Computed values

## MgZnS2 (R3m)
DSH results
computed Eg: 4.39 eV

## CrMo4 (R-3m)
PBEsol results
incompressibility: 275 GPa

## Fe2CoGe (P4/mmm), -1% biaxial strain parallel to (100)
PET-OMat-S (machine-learned potential) results
cell volume per atom: 11.8 Å³ per atom

## PdGeSi (I4mm)
LDA results
density of states within about 0.2 eV of the Fermi energy: 0.477 states/eV per atom
⟨vF⟩: 7.993 10⁵ m/s

## SrNi2Si2N (I4/mmm), uniaxial ε_[100] = +3%, ε⊥ = 0
HSE06 results
computed Eg: 0.00 eV

## Mg2ZnS3 (Cc), lattice fixed to that of Mg2ZnSe3
ωB97X results
computed Eg: 7.86 eV

## HfNi2Si2 (I4/mmm)
r²SCAN results
phonon-limited basal-plane resistivity at 300 K: 15.54 uOhm cm
phonon contribution to the c-axis resistivity at 300 K: 8.368 uOhm cm
electron-phonon coupling constant λ: 0.303
average distance an electron travels between collisions at 300 K: 8.799 nm

## CdInAlSe3Te (P1), uniaxial [100] strain of +1.2%
PBEsol results
remark: doubtful
relative permittivity εr (electronic contribution, averaged over directions): 7.912
direction-averaged n(0): 2.813